- bond scission of adsorbed CH2CH that gives CH2C* and H* on ruthenium (10-15): rev-vdW-DF2 r(C···H) of the scissile bond in the transition structure 1.53 Å, abs(ν_imag) at the TS, rigid slab 753 cm^-1, net Bader charge of the adsorbate at the transition state -0.55 e, ΔZPE‡ (forward) -0.02 eV
- P21/c Hf0.5Zr0.5O2 with 6.25% of the cations replaced by La and 6.25% by P, stress-free, one quasi-random Hf14Zr14La2P2O64 cell: DFT-LDA (remark: not checked against measurements) short lattice constant of the pseudocubic cell 5.132 Å, median of the three pseudocubic lattice parameters 5.146 Å, long-axis lattice parameter of the pseudocubic cell 5.318 Å
- gas-phase reaction ScCp2(NHMe) → ScCp2 + NHMe: a collision-limit estimate on ωB97M(2)//PBE0-D3(BJ) (remark: not checked against measurements) log₁₀ of the upper-bound high-pressure-limit rate coefficient in s⁻¹ at 200 °C -20.8, log₁₀ of the upper-bound high-pressure-limit rate coefficient in s⁻¹ at 300 °C -13.7, log₁₀ of the upper-bound high-pressure-limit rate coefficient in s⁻¹ at 400 °C -8.8
- polar orthorhombic (Pca21) ZrO2 with Si on 6.25% of the cation sites, (111) film at 0% biaxial strain, one quasi-random Zr30Si2O64 cell, lowest unconstrained path found for polarization reversal in 32 formula units: DFT-LDA (remark: not checked against measurements; the path passes a structure below both polar states) ΔEsw (switching barrier) 5.8 meV per formula unit
- the gas-phase dissociation GaH(PH3) → Ga(PH3) + H: CCSD(T)//ωB97X-D3(BJ) (remark: not checked against measurements) bond dissociation energy (BDE) at 0 K 2.83 eV
- N on O's site in amorphous InGaZnO4 (cooled at 270 K/ps), at an O site originally bonded to Ga at 1.82 Å, In at 2.14 Å, In at 2.32 Å: HSE06 (relaxed in HSE06) (remark: a learned potential made the glass; not checked against measurements, and a related check on crystals missed; one site in one model) (+1/0) thermodynamic transition level below the conduction band edge 0.26 eV, (0/-1) thermodynamic transition level below the conduction band edge 1.00 eV, (+1/-1) thermodynamic transition level above the valence band edge 1.88 eV, (+1/0) thermodynamic transition level above the valence band edge 2.25 eV, (0/-1) thermodynamic transition level above the valence band edge 1.51 eV
- gaseous Si(vinyl)3, name: trivinylsilicon: B2GP-PLYP-D3(BJ)//ωB97X-D3(BJ) (remark: not checked against measurements) vertical IP 6.56 eV, ionization energy (adiabatic) 5.92 eV, vertical EA 0.83 eV, EA_adiab 1.27 eV, vertical detachment energy (VDE) of the anion 1.80 eV
- CH3N(C)CH3(ads) → CH3N(C)CH2(ads) + H(ads) on CoAl(110) with mixed Al/Co termination: harmonic transition-state theory on rev-vdW-DF2 (remark: this method missed its lab check on barriers) log₁₀ of the forward rate constant kf (s⁻¹) at 200 °C -0.1, log₁₀ of the forward rate constant kf (s⁻¹) at 300 °C 2.2, log₁₀ of the forward rate constant kf (s⁻¹) at 400 °C 3.8, log10(k_rev/s⁻¹) at 300 °C, per site at unit coverages 3.8
- bixbyite-type In2O3(111) with 10.1 HBr per nm² adsorbed on the clean surface, removal of one surface atom as H2O(g), 1.78 nm² cell: r2SCAN+rVV10 (remark: not checked against measurements; a rebuilt layer, which a real surface needn't reach; an upper bound) removal energy of the most easily removed site found, with surface species providing any ligands 1.22 eV
- NH3-mediated Si–O bond scission in the SiO2 model cluster Si(OSiH3)2F-OSiH3 in water, 3 further explicit waters, etchant at 1 mol/L, associative path: r2SCAN-D4/SMD//B3LYP-D4 (remark: this method missed its lab check) ΔG(separated reactants → reactant complex) at 25 °C 32.5 kJ/mol, Gibbs free energy of the first transition state (Si-N bond formation) relative to the separated reactants at 25 °C 59.7 kJ/mol, G(first intermediate, adduct) − G(separated reactants) at 25 °C 25.7 kJ/mol, relative free energy of TS2 at 25 °C (Si-O bond formation, separated reactants taken as zero) 58.8 kJ/mol, Gibbs free energy of the second intermediate (adduct) relative to the separated reactants at 25 °C 42.2 kJ/mol, ΔG‡ of TS3 (step with 3 H transfers) with respect to the separated reactants at 25 °C 63.6 kJ/mol
- a-In-Zn-O (cation ratio In:Zn = 1:2), O atom (neighbours Zn at 2.02 Å (which has 5 O), Zn at 2.13 Å (5 O), In at 2.17 Å (5 O), In at 2.19 Å (5 O); 2.45 Å from the defect) at an O vacancy (charge 0; the missing O was bonded to 2 In and 3 Zn; nearest metals Zn at 2.0 Å, In at 2.0 Å, Zn at 2.1 Å, In at 2.2 Å and Zn at 2.5 Å): r2SCAN ΔSCF (remark: not checked against measurements; a learned potential made the glass; it may ionize in a larger cell) O 1s BE shift vs. mean O BE of the defect-free film -0.18 eV
- gaseous Ru(allyl)Cl(CO)⁺, doublet, cation of: (allyl)(carbonyl)chlororuthenium: ωB97X-D3(BJ) center-to-ligand d_min(Ru–C) 1.850 Å, longest Ru–C distance from the central atom to a ligand 2.225 Å, distance between Ru and Cl 2.191 Å, C-Ru-Cl bond angle 92 °, C-Ru-allyl angle 98 degrees, Cl-Ru-allyl angle 153 degrees
- diamond-cubic germanium [Fd-3m, #227], Mn_i: DFT (r2SCAN) Q_Bader(Mn), q = +2 0.88 e, Q_Bader(Mn), q = +1 0.69 e, Q_Bader(Mn), q = 0 0.58 e
- Si interstitial in a-Ta50Si20N30, relaxed from the largest voids, mean over sites: RPBE on r2SCAN geometries (remark: the same calculation in r2SCAN missed its lab check; a learned potential made the glass; the glass settled further at some sites; single hops understate the barrier to diffusion) minimum migration energy for one hop 1.24 eV, transition-state solution energy for the easiest hop, relative to bulk silicon 1.86 eV
- gas-phase insertion MoH2Cp2 + SiCl2 → MoH(SiHCl2)Cp2: transition-state theory with Eckart tunneling on r2SCAN-D4//ωB97X-D3(BJ) (remark: the same calculation in ωB97M-V missed its lab check on rates; part of the path wasn't followed, so the barrier may be higher; may be far slower at low pressure) base-10 logarithm of the limiting high-pressure rate constant k∞ in cm³ molecule⁻¹ s⁻¹ at 100 °C -14.3, base-10 logarithm of the limiting high-pressure rate constant k∞ in cm³ molecule⁻¹ s⁻¹ at 200 °C -14.4, base-10 logarithm of the limiting high-pressure rate constant k∞ in cm³ molecule⁻¹ s⁻¹ at 300 °C -14.4, base-10 logarithm of the limiting high-pressure rate constant k∞ in cm³ molecule⁻¹ s⁻¹ at 400 °C -14.4
- clean β-Si3N4(0001) slab, surface N atom (bonded to 2 Si, and to Ga of the adsorbate; 0.4 Å below the adsorbate-free surface's top heavy atom; one of 3 alike) beside reacted GaMe3 (split into Ga (on N) and 3 × CH3 (on Si)), coverage 0.67 per nm²: r2SCAN on r2SCAN+rVV10 geometries (remark: the surface is metastable, as it has a lower form; other products may be lower) Q_Bader of N (ground state) -2.04 e, atoms-in-molecules (AIM) charge on N with the core vacancy present and its charge counted -1.59 e
- gas-phase H2 activation by IrCl3 through oxidative addition to yield IrH2Cl3: ωB97X-D3(BJ) transition-state entropy at 298 K and 1 bar (relative to the separated reactants, triplet path, step 2 of 2) -107.5 J/(mol K), zero-point contribution to the transition-state enthalpy (relative to the separated reactants, triplet path, step 2 of 2) 11.3 kJ/mol
- clean TiN(100), reaction RuO4 → RuO3* + O* at a full inhibitor layer of ethanethiol (bound by EtSH → C2H5S* + ½ H2; 5.0 per nm²), 1.78 nm² cell: optB88-vdW//r2SCAN+rVV10 (remark: not checked against measurements; other bonds change too; the inhibitors move aside, over an unknown barrier) energy of the adsorbed products relative to the separated reactants -4.52 eV
- [Al(CHO2)(H2O)5]2+ in water, octahedral, singlet, ligand bound by 1 carboxyl O; ligand, in any protonation state: formate: B3LYP-D4/C-PCM with no outer waters highest harmonic frequency 3805 cm^-1
- gaseous RuCl(CO), name: carbonylchlororuthenium: ωB97M-V without VV10//ωB97X-D3(BJ) (remark: a ground state's spin is unsure) permanent electric dipole moment 3.46 D
- BBB* → B2* + B* on the Si-terminated TaSi2(10-12) surface: r2SCAN+rVV10//rev-vdW-DF2 (remark: the same calculation in rev-vdW-DF2 missed its lab check; the surface itself rearranges; the saddle has no imaginary mode on a rigid slab) activation energy from the adsorbed reactant 0.47 eV
- amorphous HfO2 film surface with an areal OH density of 6.7/nm², reaction O-H* + HfCp(NMe2)3 → O-Hf(NMe2)3* + CpH (HfCp(NMe2)3 = (cyclopentadienyl)tris(dimethylamido)hafnium), 1.19 nm² cell: optB88-vdW//r2SCAN+rVV10 (remark: not checked against measurements; one patch of a glass that a learned potential made) ΔE_rxn (separated reactants → separated products, surface annealed) -0.96 eV
- the Σ51 (117)[1-10] symmetric tilt grain boundary in fcc Cu: DFT (PBEsol) (remark: the same calculation in r2SCAN missed its lab check) γGB 0.835 J/m^2
- clean m-ZrO2(-111), C atom (bonded to O and 2 C) of intact adsorbed acetylacetone (enol), coverage 0.75 per nm²: HSE06 ΔSCF on r2SCAN+rVV10 geometries (remark: its lab check passed, but had no case like this; at best metastable, as a reacted form is lower) BE(C 1s) relative to E_vac of the surface prior to adsorption (single-line experimental calibration) 291.20 eV